Within PBEsol, the band of the Mo-O stretch of O bonded to Hf and Mo (mixed with the wag of NH2 bonded to two Hf; one mode per cell) at the reacting site after the step N-H* + MoO2Cl2 → N-MoO2Cl* + HCl on aminated monoclinic HfO2(001) with surface densities of 3.8 bridging NH2/nm² and 3.8 bridging OH/nm² (1.1 nm² cell) (remark: not checked against measurements; the product may have lower forms) is found to have an IR intensity per cell with the field normal to the surface of 4.9 km/mol.
the gas-phase conversion of TiF4 to Ti(CH3CH2O)F3 via protonolysis by CH3CH2OH with release of HF was studied in transition-state theory with Eckart tunneling on CCSD(T)//ωB97X-D3(BJ) (remark: the same calculation in ωB97M-V missed its lab check on rates; its basis overbinds saddles with such heavy atoms, so the barrier is probably too low), where its log10 of the bimolecular rate constant in cm³/(molecule·s) at 100 °C (high-pressure limit) equals -15.3, its log10 of the bimolecular rate constant in cm³/(molecule·s) at 200 °C (high-pressure limit) equals -15.1, its log10 of the bimolecular rate constant in cm³/(molecule·s) at 300 °C (high-pressure limit) equals -15.0 and its log10 of the bimolecular rate constant in cm³/(molecule·s) at 400 °C (high-pressure limit) equals -14.8.
Within RPBE on rescaled rev-vdW-DF2 geometries, N migration (inward) at tetragonal MoSi2(112) (Si termination) (the most weakly bound atom of an adsorbed layer of 4.8 N atoms/nm² (4 per cell), with the others left on the surface, from its most stable site up to 2.15 Å deep to that 2.15 to 4.3 Å deep) (remark: not checked against measurements; not the effective barrier, as the route passes a lower minimum that would trap the atom) is found to have an E_TS − E_IS without zero-point energy of 1.66 eV.
Al on Ga's site next to Ca on Ga's site in beta-Ga2O3 (C2/m) (charge -1, on the Ga site with 6 O at 1.94 to 2.07 Å, atom: O with 1 Ga at 1.80 Å, 1 Al at 1.82 Å and 1 Ca at 2.21 Å, 1.8 Å from the defect) was studied in PBEsol ΔSCF on r²SCAN geometries (remark: such values missed their lab check), where its oxygen 1s core-electron binding energy minus its value at the same site in the defect-free lattice equals -1.06 eV and its ΔE_B(O 1s) relative to the perfect-crystal O site average equals -1.28 eV.
Within LAK with a full core hole on r²SCAN geometries, an O atom (of a hydroxyl; neighbours Ga at 2.08 Å (which has 5 O), In at 2.18 Å (5 O), In at 2.38 Å (6 O); H at 0.989 Å; 0.99 Å from the defect) at interstitial H (charge +1; as a hydroxyl; nearest metals Ga at 2.4 Å, Zn at 2.5 Å, In at 2.6 Å, In at 2.8 Å and Zn at 3.4 Å) in amorphous oxide with a metal composition of In:Ga:Zn = 1:4:1 (1 eV broadening, energy scale calibrated to ZnO's measured peak) (remark: such values missed their lab check; a learned potential made the glass) is found to have an oxygen K-edge XAS onset (0.25 Mb cross-section threshold) of 533.84 eV, a normalized first moment of the O K-edge XAS spectrum over 528–548 eV of 539.29 eV, an O K-edge XAS peak position (1st of 2 peaks) of 536.3 eV and an O K-edge NEXAFS peak energy (2nd peak out of 2) of 539.6 eV.
the first activated complex formed when an aqueous HF2⁻ ion breaks the silicon–oxygen bond of the SiO2 model compound Si(OH)2F-OSiH3 (2 further explicit waters, etchant at 1 mol/L, associative path; at this point: Si-F forms) was studied in ωB97M-V/SMD//B3LYP-D4, where its Wiberg bond index of the Si–O bond to the leaving group equals 0.70, its IAO atomic charge at the Si centre equals 1.96 e, its intrinsic atomic orbital (IAO) charge of the departing oxygen equals -1.02 e and its Wiberg index for the partially formed Si-F bond equals 0.21.
gaseous RhH(PF3)2 (name: hydridobis(trifluorophosphine)rhodium) was studied in G0W0@ωB97X-D3(BJ)//ωB97X-D3(BJ) (remark: not checked against measurements), where its negative of the energy of occupied level 13 relative to vacuum, counted from the highest, degenerate levels grouped equals 22.6 eV, its negative of the energy of occupied level 14 relative to vacuum, counted from the highest, degenerate levels grouped equals 38.3 eV and its negative of the energy of occupied level 15 relative to vacuum, counted from the highest, degenerate levels grouped equals 39.8 eV.
the reaction O2* → 2 O* on Si-terminated ZrSi2(021) (axes c < a < b) was studied in r²SCAN+rVV10//rev-vdW-DF2 (remark: not checked against measurements), where its reaction energy with each species adsorbed separately equals -5.08 eV.
Within HSE06, Mn on Ga's site next to Sc on Ga's site in wurtzite GaN (P63mc) (charge 0, spin 2, about Cs symmetry, nucleus: Ga with 4 N at 1.93 to 1.96 Å, 3.22 Å from the atom with the most spin, mean of 2 alike) is found to have a ⁶⁹Ga quadrupolar coupling constant C_Q of -7.07 MHz, an EFG asymmetry parameter η of 0.25, a net spin within the atom's Voronoi cell of 0.011 electrons, a net s-electron spin within the atom's projector augmented-wave sphere of 0.004 electrons, a p-projected spin magnetization within the atom's PAW sphere of 0.009 electrons and a d-projected spin magnetization within the atom's PAW sphere of 0.001 electrons.
An O atom (neighbours Zn at 1.96 Å (which has 4 O), In at 2.10 Å (6 O), Zn at 2.14 Å (4 O), In at 2.20 Å (5 O)) in a-InGaZnO4 obtained at a quenching rate of 3 K ps⁻¹ (defect-free, quenched sample 6, 1 eV broadening, energy scale calibrated to ZnO's measured peak) was studied in r²SCAN with half a core hole (remark: such values missed their lab check; a learned potential made the glass), where its oxygen K-edge XAS onset (0.25 Mb cross-section threshold) equals 531.77 eV, its normalized first moment of the O K-edge XAS spectrum over 528–548 eV equals 538.59 eV, its O K-edge XAS peak position (1st of 3 peaks) equals 533.5 eV, its O K-edge NEXAFS peak energy (2nd peak out of 3) equals 537.8 eV and its E_peak (O K-edge absorption, peak 3 of 3) equals 544.2 eV.
Within a mean-field microkinetic model on r²SCAN+rVV10//rev-vdW-DF2 (worse than guessing on published processes), thermal ALD of Ru on Ru(0001) from Ru(hfac)2(CO)2, then O2, then H2 (doses: 10 Pa for 2 s then 100 Pa for 10 s then 100 Pa for 10 s, with 5 s purges, hfac: hexafluoroacetylacetonate) (remark: this model missed its lab check; the model has no sink for the precursor's carbon, so any that stays limits growth; no growth of Ru, with solid RuO2 favoured; that may be false, as this functional puts deposition too far uphill) is found to have a net per-cycle Ru growth at 100 °C of 0.00 atoms/nm².
Ga-site Ni impurity at the Lomer edge dislocation with As core in GaAs (F-43m) (Burgers vector 1/2⟨110⟩, line along ⟨110⟩, glide plane (001), core structure: 5/7 ring, one defect per 16.0 Å of line) was studied in r²SCAN (remark: this method missed its lab check in Si; may be much too strong, as the cell's other dislocations add to the shear; the clean dislocation would itself be charged; includes the potential of a charged line, which depends on the cell; the crystal between the cell's cores is strongly sheared), where its defect–dislocation interaction energy at defect charge q = -1, with attraction counted as positive equals 0.77 eV.
the reaction Rh(C2H4)2(Cp)* + H* → Rh(C2H4)2* + CpH* on Rh(100) was studied in rev-vdW-DF2 (remark: this method puts whole depositions too far uphill; an adsorbate's ring lies on the surface, and has nearly left its metal), where its reaction energy with each species adsorbed separately equals -0.52 eV.
Within HSE06, Se on C's site in 4H-SiC (P63mc) (4H polytype, charge +1, spin 1/2, on the hexagonal site of C, about Cs symmetry, nucleus: C with 4 Si at 1.87 to 1.89 Å, 3.17 Å from the atom with the most spin) (remark: rough, as it's sensitive to the k-mesh) is found to have an isotropic ¹³C hyperfine coupling constant of 19.5 MHz and a dipolar part of the ¹³C hyperfine interaction, (A∥ − A_iso)/2 of 1.42 MHz.
Within LAK on r²SCAN geometries, an O atom (bonded to 4 In; 3.16 Å from the defect) at an O vacancy with one H 3.7 Å away (charge -1; as H on metal; the missing O was bonded to 1 In and 2 Zn; the metals nearest to the vacant site are Zn at 1.7 Å, In at 1.8 Å, Zn at 1.8 Å, Zn at 3.0 Å and In at 3.4 Å) in a-In-Zn-O (cation ratio In:Zn = 2:1) (remark: such values missed their lab check; a learned potential made the glass; it may ionize in a larger cell; metals trap two of the electrons, and in HSE06 such forms are almost never as stable as charge +1) is found to have an oxygen-17 quadrupolar coupling C_Q of 2.03 MHz.
Within r²SCAN, an added Al atom (bonded to 1 O at 1.84 Å and 4 N at 2.03 to 2.12 Å; 0.4 Å outside the electrode's outer plane) at Al on Ti's site (0.4 Å outside the electrode's outer plane) in a stack of monoclinic HfO2(010) between TiN(001) electrodes (remark: one small model of the interface; the stack has a lower, rebuilt form) is found to have a ground-state QTAIM charge of Al of 2.54 e.
Within HSE06, a La_Hf-Y_Zr pair in HfZrO4 (Pc) (polar orthorhombic phase, Hf and Zr in alternate (001) planes, charge -1, spin 1/2, about C1 symmetry, nucleus: Zr with 7 O at 2.04 to 2.22 Å, 3.19 Å from the atom with the most spin) (remark: this charge is never the stable one; the defect's images may have set the spin's place; the isotropic part is numerically unsure by about 3 MHz; the isotropic part lacks core polarization) is found to have an a_iso(⁹¹Zr) of 5.77 MHz.
An ordered monolayer of the phosphonic acid C12H11O3P (R-PO(OH)2 → RPO3H* + ½ H2, R = biphenyl-4-yl) on bare Au(111) surface (3.43 molecules per nm², 1 per cell) was studied in BEEF-vdW on rev-vdW-DF2 geometries (remark: not checked against measurements; without the herringbone reconstruction), where its ΔE_rxn per molecule (vs uncoated surface + gas, negative if favourable) equals -0.53 eV and its Φ_bare equals 5.35 eV.
Within r²SCAN+rVV10, the etch step (*O)2SiF2 + CF3(g) → (*O)SiF2(CF3) + *O• (CF3• breaking the Si-O back bond, from the Si side; once the site has reacted with 1 HF) on F-covered amorphous SiO2 (4.1 F atoms/nm²) (at a site where one Si atom starts bonded to F at 1.56, F at 1.57, O at 1.60, O at 1.60 Å, 1.45 nm² cell) (remark: this method missed its lab check on barriers; one patch of a glass that a learned potential made; one site of one small amorphous model; semilocal DFT tends to lower or remove radicals' barriers; the surface is metastable, as it has a lower form) is found to have an activation barrier relative to the adsorbed state of 2.60 eV, a transition-state energy vs. reactants at infinite separation of 2.32 eV, a reverse activation energy of 0.10 eV and an E_a,overall (largest rise from any state to a later one) of 2.60 eV.
Within HSE06 ΔSCF on r²SCAN+rVV10 geometries, an N atom (in C8H24N4Ta; bonded to 2 C and Ta; N-C 1.45 to 1.46 Å, N-Ta 1.96 Å; one of 2 alike) of the adsorbed product of the step Ta(NMe2)5 → Ta(NMe2)4* + NMe2* on bare Ge(100) slab with p(2×2) dimer buckling (coverage 0.78 per nm²) (remark: its lab check passed, but had no case like this; the product may have lower forms) is found to have a N 1s binding energy (referenced to the vacuum level of the adsorbate-free surface, calibrated to one measured line) of 403.35 eV.
Within r²SCAN on HSE06 geometries, Mn_Hf in HfSiO4 (I4_1/amd) (charge -2, spin 5/2, about D2d symmetry, nucleus: Mn with 8 O at 2.17 to 2.42 Å, part of the defect and with the most spin) (remark: not checked against measurements) is found to have a C_Q(⁵⁵Mn) of 33.1 MHz.
Within rev-vdW-DF2, the reaction Al(N(CH3)2)2* → Al(N(CH3)2)* + N(CH3)2* on Al-terminated NiAl(100) (remark: this method puts whole depositions too far uphill) is found to have a reaction energy with each species adsorbed separately of -0.15 eV.
Within DD-RSH-CAM, Rh on Al's site in rhombohedral LaAlO3 (R-3c) is found to have a shortest Rh–O separation, defect charge -1 of 2.03 angstrom, a distance of the Rh atom from the lattice site, charge -1 of 0.00 angstrom, a shortest Rh–O separation, defect charge -2 of 2.14 angstrom and a distance of the Rh atom from the lattice site, charge -2 of 0.02 angstrom.
decomposition of adsorbed SiHCH2CHCH2 to adsorbed CH2CHCH2 and adsorbed SiH on Co/Si-terminated CoSi2(110) was studied in harmonic transition-state theory on RPBE//rev-vdW-DF2, where its log10 of the reverse rate coefficient in s⁻¹ per surface site at 300 °C, for unit coverages of the reacting species equals 4.4.